Compound	Case	Functional	Remark	Result
elementary step HCOOH* → CHOH* + O* over Ru(10-15) in the presence of 1.8 adsorbed PhEt molecules per nm²	1.69 nm² cell, PhEt: ethylbenzene	r2SCAN+rVV10//rev-vdW-DF2	the same calculation in rev-vdW-DF2 missed its lab check on clean surfaces' barriers; the clean surface was searched harder than the layer; the clean surface's cell may differ in width	change in transition-state energy from the clean surface, with both energies relative to the gas 0.07 eV
H-terminated 4H-SiC(0001) (one H per surface Si atom)	gain peak (mostly the rock of CH3 bonded to N; the highest in wavenumber of 3 such) in the infrared difference spectrum (after less before, reacting groups only, field normal to the surface, 20 cm-1 line width) of the step Si-H* + Hf(NMe2)4 → Si-Hf(NMe2)3* + HNMe2, 1.0 nm² cell	r2SCAN+rVV10	the product may have lower forms	band position (harmonic approximation) 1277 cm-1